First-principles data

Task: estimate the r²SCAN with HSE06 band edges result for Cl substituting for O (Cl(O)) in orthorhombic LaTaO4 (Wyckoff position 4a (0, 0.09, 0.58)) (remark: further charges may be stable; The perfect crystal gains by a distortion that a defect or a carrier set off in another calculation, so it is probably unstable at 0 K, and these numbers are for the undistorted form).
Answer: (+1/0) CTL above the VBM 4.59 eV and (+1/0) CTL below the CBM 0.32 eV